Computed values

We ran HSE06 on r2SCAN geometries on an O atom (bonded to 1 Ga and 3 Zn; 3.95 Å from the defect) at an O vacancy holding one H (charge -1; as H on metal; the missing O was bonded to 2 Ga and 2 Zn; nearest metals Ga at 1.3 Å, Zn at 1.8 Å, Zn at 2.0 Å, Zn at 3.1 Å and Ga at 3.6 Å) in amorphous In-Ga-Zn-O (In:Ga:Zn = 1:3:6) (remark: such values missed their lab check; a learned potential made the glass; metals trap two of the electrons, and in HSE06 such forms are almost never as stable as charge +1; includes a lasting rearrangement of the glass) and found that its ¹⁷O QCC (C_Q) is -2.83 MHz. When an O atom (bonded to 1 In, 1 Ga and 1 Zn; 2.03 Å from the defect) at interstitial H (charge -1; as a hydroxyl; nearest metals Zn at 2.5 Å, In at 2.7 Å, Zn at 2.7 Å, In at 3.0 Å and Ga at 3.1 Å) in amorphous In-Ga-Zn-O (In:Ga:Zn = 2:2:1) is calculated with r2SCAN (remark: such values missed their lab check; a learned potential made the glass; metals trap two of the electrons, and in HSE06 such forms are almost never as stable as charge +1), the ¹⁷O QCC (C_Q) is 4.34 MHz and the electric field gradient asymmetry parameter is 0.36. We ran HSE06 on r2SCAN geometries on an O atom (bonded to 1 In and 2 Ga at 1.86 to 2.03 Å) in amorphous InGaZnO4 of low density (5.24 g/cm³) (defect-free, quenched sample 4) (remark: such values missed their lab check; a learned potential made the glass) and found that its ¹⁷O QCC (C_Q) is 5.34 MHz. We ran r2SCAN on an O atom (bonded to 2 In, 1 Ga and 1 Zn; 3.98 Å from the defect) at interstitial H (charge -1; as a hydroxyl; nearest metals Zn at 2.3 Å, Zn at 2.6 Å, Zn at 2.6 Å, In at 2.7 Å and Ga at 3.0 Å) in amorphous In-Ga-Zn oxide (In:Ga:Zn = 5:1:3) (remark: such values missed their lab check; a learned potential made the glass; it may ionize in a larger cell; metals trap two of the electrons, and in HSE06 such forms are almost never as stable as charge +1; the sign means little, as η is near 1) and found that its ¹⁷O QCC (C_Q) is -2.23 MHz and its electric field gradient asymmetry parameter is 0.99. When an O atom (bonded to 3 Ga at 1.83 to 1.98 Å) in amorphous indium-gallium oxide (1:5 In:Ga) (defect-free, quenched sample 1) is calculated with HSE06 on r2SCAN geometries (remark: such values missed their lab check; a learned potential made the glass), the ¹⁷O QCC (C_Q) is 6.64 MHz. We ran r2SCAN with semicore states on an O atom (bonded to 2 In, 1 Ga and 1 Zn at 1.84 to 2.47 Å) in amorphous In-Ga-Zn-O (In:Ga:Zn = 1:2:1) (defect-free, quenched sample 3) (remark: such values missed their lab check; a learned potential made the glass; the sign means little, as η is near 1) and found that its ¹⁷O QCC (C_Q) is -2.87 MHz. When an O atom (bonded to 4 In at 2.13 to 2.29 Å) (the higher in coupling of 2 such) in amorphous In-Ga-Zn-O (In:Ga:Zn = 4:1:1) (defect-free, quenched sample 4) is calculated with HSE06 on r2SCAN geometries (remark: such values missed their lab check; a learned potential made the glass), the ¹⁷O QCC (C_Q) is 1.28 MHz. We ran LAK on r2SCAN geometries on an O atom (bonded to 3 In and 1 Ga at 1.89 to 2.45 Å) in amorphous In-Ga-Zn-O (In:Ga:Zn = 2:1:1) (defect-free, quenched sample 6) (remark: such values missed their lab check; a learned potential made the glass) and found that its ¹⁷O QCC (C_Q) is 2.57 MHz. When an O atom (bonded to 1 In and 2 Zn at 1.89 to 2.04 Å) in amorphous In-Ga-Zn oxide (In:Ga:Zn = 3:1:2) (defect-free, quenched sample 1) is calculated with LAK on r2SCAN geometries (remark: such values missed their lab check; a learned potential made the glass), the ¹⁷O QCC (C_Q) is 3.92 MHz. We ran r2SCAN on an O atom (of a hydroxyl; neighbours Ga at 1.95 Å (which has 4 O), Zn at 2.02 Å (4 O), Zn at 2.25 Å (5 O); H at 0.979 Å; 0.98 Å from the defect) at interstitial H (charge -1; as a hydroxyl; nearest metals Ga at 2.3 Å, Zn at 2.5 Å, Zn at 2.5 Å, Zn at 2.5 Å and Ga at 2.6 Å) in amorphous In-Ga-Zn-O (In:Ga:Zn = 4:2:3) (remark: such values missed their lab check; a learned potential made the glass; it may ionize in a larger cell; metals trap two of the electrons, and in HSE06 such forms are almost never as stable as charge +1; the sign means little, as η is near 1) and found that its ¹⁷O QCC (C_Q) is 4.68 MHz and its electric field gradient asymmetry parameter is 0.84. When an O atom (bonded to 1 In, 1 Ga and 1 Zn; 3.91 Å from the defect) at interstitial H (charge -1; as a hydroxyl; nearest metals Ga at 2.5 Å, Zn at 2.5 Å, Ga at 2.6 Å, In at 3.0 Å and Zn at 3.4 Å) in amorphous In-Ga-Zn-O (In:Ga:Zn = 1:3:2) is calculated with LAK on r2SCAN geometries (remark: such values missed their lab check; a learned potential made the glass; metals trap two of the electrons, and in HSE06 such forms are almost never as stable as charge +1), the ¹⁷O QCC (C_Q) is 4.80 MHz. When an O atom (bonded to 3 In and 1 Ga at 1.88 to 2.47 Å) in amorphous indium-gallium oxide (1:1 In:Ga) (defect-free, quenched sample 3) is calculated with r2SCAN (remark: such values missed their lab check; a learned potential made the glass), the ¹⁷O QCC (C_Q) is 3.94 MHz and the electric field gradient asymmetry parameter is 0.16. We ran r2SCAN on an O atom (bonded to 1 In and 3 Zn; 3.11 Å from the defect) at an O vacancy (charge +2; the missing O was bonded to 4 In; nearest metals In at 1.7 Å, In at 2.1 Å, In at 2.3 Å, In at 2.5 Å and Zn at 3.2 Å) in amorphous In-Ga-Zn-O (In:Ga:Zn = 5:1:6) (remark: such values missed their lab check; a learned potential made the glass; includes a lasting rearrangement of the glass) and found that its ¹⁷O QCC (C_Q) is 3.69 MHz and its electric field gradient asymmetry parameter is 0.76. We ran HSE06 on r2SCAN geometries on an O atom (bonded to 1 In and 2 Ga; 2.92 Å from the defect) at an O vacancy (charge 0; the missing O was bonded to 1 In and 2 Ga; nearest metals Ga at 1.5 Å, Ga at 1.5 Å, In at 2.3 Å, Ga at 2.7 Å and Ga at 3.5 Å) in amorphous In-Ga-Zn-O (In:Ga:Zn = 2:3:1) (remark: such values missed their lab check; a learned potential made the glass) and found that its ¹⁷O QCC (C_Q) is 5.78 MHz. We ran r2SCAN on an O atom (bonded to 3 Ga; 3.74 Å from the defect) at interstitial H (charge -1; as a hydroxyl; nearest metals Ga at 2.4 Å, Ga at 2.6 Å, Ga at 2.6 Å, Ga at 2.8 Å and Zn at 2.8 Å) in amorphous Ga-Zn oxide (Ga:Zn = 5:1) (remark: such values missed their lab check; a learned potential made the glass; it may ionize in a larger cell; metals trap two of the electrons, and in HSE06 such forms are almost never as stable as charge +1; includes a lasting rearrangement of the glass) and found that its ¹⁷O QCC (C_Q) is 6.28 MHz and its electric field gradient asymmetry parameter is 0.09. We ran LAK on r2SCAN geometries on an O atom (bonded to 4 Zn at 2.00 to 2.07 Å) in amorphous Ga-Zn oxide (Ga:Zn = 1:5) (defect-free, quenched sample 1) (remark: such values missed their lab check; a learned potential made the glass) and found that its ¹⁷O QCC (C_Q) is -3.67 MHz.